DFT results

La6As2PSb3 (C2/m) / MACE-MPA-0 (machine-learned potential) (remark: without LO-TO splitting) / top zone-centre optical mode: 190 1/cm